According to PBEsol, CaF2-type nickel disilicide (+2% equibiaxial strain in (001), other strain components zero) has a mean nearest-neighbor separation of 2.369 Å, a min. Si–1NN distance of 2.369 Å and a first-shell Si bond distance (max.) of 2.369 Å. At the PBEsol level, MoP [P-6m2] (-1.5% biaxial strain in the (0001) plane, other dimensions held) shows a mean nearest-neighbor separation of 2.418 Å, a min. Mo–1NN distance of 2.418 Å and a first-shell Mo bond distance (max.) of 2.418 Å. At the r2SCAN level, TiGeSi₂O₈ [Immm, #71] (+2% equibiaxial strain in (100), other strain components zero) shows a mean nearest-neighbor separation of 1.833 Å, a min. O–1NN distance of 1.798 Å and a first-shell O bond distance (max.) of 2.009 Å. At the PBEsol level, GeVCSn [P3m1, #156] (fixed GeTaCSn cell) shows a mean nearest-neighbor separation of 2.150 Å and an average distance from the V site to its first coordination shell of 1.910 Å.